Compound & Space group & System & Functional & Remark & ΔE$_{sub}$ [eV] \\
\hline
Sn$_4$S$_5$Se$_3$ & R3m & $\mathrm{Bi_{Sn}}$ (next to 3 S and 3 Se), 1 out of 8 & MACE-MPA-0 (machine-learned potential) & - & 0.62 \\
Ga5PAs4 & Cm & Se substituting for As (site 1 of 2), 1 in 12 & r²SCAN & doubtful & 0.74 \\
B3N2P & P3m1 & Si substituting for P, 1 in 4 & r2SCAN+rVV10 & doubtful: it includes the strain energy of another functional's geometry & 1.46 \\
AuZr$_2$ & I4/mmm & $\mathrm{Ag_{Au}}$, 1 out of 9 & SevenNet-l3i5 (machine-learned potential) & - & 0.90 \\
Hg$_4$CdTe$_5$ & F222 & $\mathrm{Ag_{Hg}}$ (site 1 of 2), 1 out of 12 & GGA-PBEsol & - & 0.56 \\
W3MoS4Te4 & Pm & P substituting for S (site 2 of 4), 1 in 8 & r²SCAN & doubtful: it includes the strain energy of another functional's geometry & 1.25 \\
AlGa$_2$In$_3$As$_6$ & P$\bar{4}$m2 & $\mathrm{Ge_{As}}$ (site 2 of 3), 1 out of 12 & r²SCAN & doubtful: it includes the strain energy of another functional's geometry & 1.40 \\
Zn$_{17}$Lu$_2$ & R$\bar{3}$m & $\mathrm{Cd_{Zn}}$ (10-fold site), 1 out of 34 & GGA-PBEsol & - & 0.73 \\
Ti2NBr & P-6m2 & O substituting for N, under -1% of biaxial strain in the (0001) plane (on the ordered crystal's own axes), 1 in 9 & GGA-PBE & doubtful: it includes the strain energy of another functional's geometry & -1.50 \\
NaCrSe2 & R-3m & V substituting for Cr, 1 in 7 & TPSS & doubtful: it includes the strain energy of another functional's geometry & -0.15 \\
GeSi$_2$N$_4$ & P2$_1$/m & $\mathrm{C_{N}}$ (site 3 of 4), 1 out of 16 & GGA-PBEsol & - & 3.43 \\
WCoP & Pnma & $\mathrm{Re_{W}}$, 1 out of 8 & PET-OMat-S (machine-learned potential) & - & 0.29 \\
ZnO & F-43m & In substituting for Zn, 1 in 16 & PET-OMAD-S (machine-learned potential) & - & 0.70 \\
SiAl7 & P4/mmm & Hg substituting for Si, 1 in 8 & PBE+D3(BJ) & doubtful: it includes the strain energy of another functional's geometry & 0.42 \\
HfNb$_3$O$_8$ & Immm & $\mathrm{N_{O}}$ (site 3 of 5), 1 out of 16 & GGA-PBEsol & - & 2.81 \\
tetragonal PdBi$_2$ & - & $\mathrm{As_{Bi}}$, -1.2% biaxial strain in the (001) plane, 1/18 doping & r2SCAN+D3(BJ)-ATM & - & 0.20 \\
iron triantimonide & Im$\bar{3}$ & $\mathrm{Bi_{Sb}}$, 1 out of 24 & r²SCAN & doubtful: it includes the strain energy of another functional's geometry & 0.40 \\
MgZn3S2Se2 & P3m1 & Cu substituting for Zn (next to 4 Se), 1 in 12 & GGA-PBEsol & - & 1.45 \\
TiZrSe$_4$ & - & $\mathrm{Sb_{Se}}$ (next to 2 Ti and 1 Zr) in a sheet, 1 out of 24 & GGA-PBEsol & - & 2.11 \\
R8 elemental silicon & R$\bar{3}$ & $\mathrm{As_{Si}}$ (site 1 of 2), 1 out of 32 & LAK & doubtful: it includes the strain energy of another functional's geometry & 0.71 \\
Ir2PtCu2Al3 & Cmm2 & Zn substituting for Pt, 1 in 4 & MACE-MPA-0 (machine-learned potential) & - & 0.16 \\
SnSi5Ge6 & C2 & Ga substituting for Sn, 1 in 4 & GGA-PBE & doubtful: it includes the strain energy of another functional's geometry & -0.20 \\
LaB6 & Pm-3m & Hf substituting for La, 1 in 4 & AM05 & doubtful: it includes the strain energy of another functional's geometry & 4.07 \\
Zn$_2$MgO$_3$ & P2$_1$ & $\mathrm{Sb_{Mg}}$, 1 out of 4 & SCAN & doubtful: it includes the strain energy of another functional's geometry & 6.17 \\
Ge$_3$Si$_5$ & P1 & $\mathrm{Ga_{Ge}}$ (site 1 of 3), 1 out of 12 & PET-OMAD-S (machine-learned potential) & - & 0.17 \\
Sb$_4$Se$_3$Te$_3$ & P$\bar{1}$ & $\mathrm{P_{Se}}$ (6-fold site), 1 out of 9 & PET-OMat-S+D3(BJ) (machine-learned potential) & - & 1.09 \\
nickel monosulfide & R$\bar{3}$m & $\mathrm{Cu_{Ni}}$, 1 out of 14 & GGA-PBE & - & 0.10 \\
Pd$_5$Ti$_3$ & P4/mmm & $\mathrm{Au_{Pd}}$ (next to 5 Pd and 5 Ti), 1 out of 20 & r²SCAN & doubtful: it includes the strain energy of another functional's geometry & 0.09 \\
titania & Fd$\bar{3}$m & $\mathrm{Ge_{Ti}}$, 1 out of 8 & revPBE & doubtful: it includes the strain energy of another functional's geometry & 4.42 \\
A15 Nb3Al & Pm-3n & Hf substituting for Nb, 1 in 24 & GGA-PBEsol & - & 0.09 \\
SnSi$_3$ & R3m & $\mathrm{P_{Si}}$ (next to 3 Si and 1 Sn), 1 out of 21 & GGA-PBEsol & - & 0.41 \\
Al$_3$Mg & Cmmm & $\mathrm{Ga_{Mg}}$, 1 out of 8 & GGA-PBEsol & doubtful & -0.07 \\